Computed values

## BCl3/amorphous SiO2 adsorption system, dried surface with strained, exposed silicon and 1.4 free OH per nm², coverage 0.69 per nm², reacted: split into BCl2 (on O) and Cl (on Si), 1 B-Cl bond opened
ωB97M-V//r2SCAN+rVV10 results
remark: the same calculation in r2SCAN+rVV10 missed its lab check; one small patch, and a learned potential made the glass; the surface is metastable, as it has a lower form; other products may be lower
reactive adsorption energy from the gas (negative if exothermic): -3.46 eV

## NF3 adsorbed on the fluorinated wurtzite ZnO(10-10) surface with a surface F density of 11.9 nm⁻², coverage 0.75 per nm², reacted: split into NO (with O from the surface, unbound) and 3 × F (on Zn), 3 F-N bonds opened
rev-vdW-DF2//r2SCAN+rVV10 results
remark: not checked against measurements; the surface is metastable, as it has a lower form; other products may be lower
reactive adsorption energy from the gas (negative if exothermic): -3.93 eV

## HCl on unpassivated, bare Pd(111), coverage 0.95 per nm², reacted: split into Cl (on Pd) and H (on Pd), 1 Cl-H bond opened
vdW-DF2 results
remark: the same calculation in r2SCAN+rVV10 missed its lab check
reactive adsorption energy from the gas (negative if exothermic): -1.00 eV

## HfCp(NMe2)3 adsorbed on hydroxylated anatase TiO2(001), with 4.7 terminal OH per nm², coverage 0.78 per nm², reacted: HfC11H24N3 (with H from the surface, on O)
r2SCAN+rVV10 results
remark: not checked against measurements; the real surface's reconstruction is left out; other products may be lower
reactive adsorption energy from the gas (negative if exothermic): -1.87 eV

## HBr adsorbed on bare cubic TaN(100), distorted, coverage 0.65 per nm², reacted: split into Br (on Ta) and H (on Ta), 1 Br-H bond opened
vdW-DF2 results
remark: the same calculation in r2SCAN+rVV10 missed its lab check; the clean slab has a lower form in this method; the thin slab distorts; the surface is metastable, as it has a lower form
reactive adsorption energy from the gas (negative if exothermic): -2.70 eV

## CF2 adsorbed on bare β-Ga2O3(010), coverage 0.73 per nm², reacted: split into CF (on Ga and O) and F (on Ga), 1 C-F bond opened
r2SCAN+rVV10 results
remark: not checked against measurements; the surface is metastable, as it has a lower form; other products may be lower
reactive adsorption energy from the gas (negative if exothermic): -4.51 eV

## Hf(OEt)4 adsorbed on Si(100)-(2×1), with one Cl on each dimer atom, coverage 0.42 per nm², reacted: HfC8H20O4Cl2 (with Cl2 from the surface, on Si)
HSE06-D3//r2SCAN+rVV10 results
remark: not checked against measurements; counts from the monomer, though the vapour can be largely dimers; other products may be lower
reactive adsorption energy from the gas (negative if exothermic): -1.32 eV

## AlMe2(OiPr) adsorbed on bare AlN(10-10), coverage 0.59 per nm², reacted: split into AlC4H10O (on Al and N) and CH3 (on Al), 1 Al-C bond opened
rev-vdW-DF2//r2SCAN+rVV10 results
remark: not checked against measurements; counts from the monomer, though the vapour can be largely dimers; other products may be lower
reactive adsorption energy from the gas (negative if exothermic): -4.18 eV

## NF3 adsorbed on the hydroxylated monoclinic HfO2 (-111) surface (2.3 terminal OH/nm² and 2.3 bridging OH/nm²), coverage 0.76 per nm², reacted: split into NF (on O) and 2 × F (on Hf), 2 F-N bonds opened
ωB97M-V//r2SCAN+rVV10 results
remark: not checked against measurements; other products may be lower
reactive adsorption energy from the gas (negative if exothermic): -4.28 eV

## HI on unpassivated, bare Ru(0001), coverage 0.99 per nm², reacted: split into I (on Ru) and H (on Ru), 1 I-H bond opened
vdW-DF2 results
remark: the same calculation in r2SCAN+rVV10 missed its lab check; other products may be lower
reactive adsorption energy from the gas (negative if exothermic): -2.40 eV

## SiMe3F adsorbed on bare Mo(110), coverage 0.89 per nm², reacted: split into SiC2H6F (on Mo) and CH3 (on Mo), 1 Si-C bond opened
r2SCAN+rVV10 results
remark: this method missed its lab check; other products may be lower
reactive adsorption energy from the gas (negative if exothermic): -1.47 eV

## trisilylamine adsorbed on bare TiN(111), ending in Ti, coverage 1.08 per nm², reacted: split into Si3NH7 (on Ti) and 2 × H (on Ti), 2 Si-H bonds opened
vdW-DF2 results
remark: the same calculation in r2SCAN+rVV10 missed its lab check; other products may be lower
reactive adsorption energy from the gas (negative if exothermic): -6.61 eV

## TiCl4 adsorbed on bare Ge(111), with adatoms and rest atoms (2×2), coverage 0.60 per nm², reacted: split into TiCl3 (on Ge) and Cl (on Ge), 1 Ti-Cl bond opened
ωB97M-V//r2SCAN+rVV10 results
remark: the same calculation in r2SCAN+rVV10 missed its lab check; other products may be lower
reactive adsorption energy from the gas (negative if exothermic): -1.40 eV

## SiH4 adsorbed on W(110), with half a layer of O in threefold hollows (2×1), coverage 0.88 per nm², reacted: split into SiH3 (on W) and H (on W), 1 Si-H bond opened
rev-vdW-DF2 results
remark: not checked against measurements; other products may be lower
reactive adsorption energy from the gas (negative if exothermic): -1.32 eV

## Zr(NMe2)4 adsorbed on amorphous Al2O3 with 7.2 OH per nm², coverage 0.45 per nm², reacted: ZrC8H25N4 (with H from the surface, on O)
HSE06-D3//r2SCAN+rVV10 results
remark: not checked against measurements; one small patch, and a learned potential made the glass; the surface is metastable, as it has a lower form; other products may be lower
reactive adsorption energy from the gas (negative if exothermic): -2.75 eV

## Mo(NMe2)4 adsorbed on bare RuO2(110), coverage 0.85 per nm², reacted: split into MoC6H18N3 (on O and Ru) and C2H6N (on Ru), 1 Mo-N and 1 C-H bonds opened and 1 N-H bond formed
vdW-DF2 results
remark: the same calculation in r2SCAN+rVV10 missed its lab check; other products may be lower
reactive adsorption energy from the gas (negative if exothermic): -4.62 eV

## EtSH adsorbed on bare bixbyite In2O3(111), coverage 0.56 per nm², reacted: split into C2H5S (on In) and H (on O), 1 S-H bond opened
RPBE-D3//r2SCAN+rVV10 results
remark: not checked against measurements; other products may be lower
reactive adsorption energy from the gas (negative if exothermic): -2.05 eV

## benzaldehyde adsorbed on Si0.5Ge0.5(100)-(2×1), with one H on each dimer atom, coverage 0.82 per nm², reacted: C7H7O (with H from the surface, on Si)
RPBE-D3//r2SCAN+rVV10 results
remark: not checked against measurements; one random arrangement of the alloy; other products may be lower
reactive adsorption energy from the gas (negative if exothermic): -1.43 eV

## H2O on non-crystalline Si3N4 with surface densities of 4.3 F and 4.3 NH per nm², coverage 0.86 per nm², reacted: split into OH (on Si) and H (on N), 1 O-H bond opened
rev-vdW-DF2//r2SCAN+rVV10 results
remark: not checked against measurements; one small patch, and a learned potential made the glass; the surface is metastable, as it has a lower form; other products may be lower
reactive adsorption energy from the gas (negative if exothermic): -1.49 eV

## TaF5 adsorbed on bare NiSi(010), in the setting Pnma, whose b is the shortest axis, coverage 0.89 per nm², reacted: split into TaF4 (on Si) and F (on Si), 1 Ta-F bond opened
rev-vdW-DF2 results
remark: not checked against measurements; the thin slab distorts; counts from the monomer, though the vapour can be largely dimers; other products may be lower
reactive adsorption energy from the gas (negative if exothermic): -1.78 eV

## atomic F adsorbed on hydroxylated rutile SnO2(110), with 4.7 terminal OH and 4.7 bridging OH per nm², coverage 0.78 per nm², reacted: HF (with H from the surface, unbound)
ωB97M-V//r2SCAN+rVV10 results
remark: not checked against measurements; depends on the slab's thickness; other products may be lower
reactive adsorption energy from the gas (negative if exothermic): -1.10 eV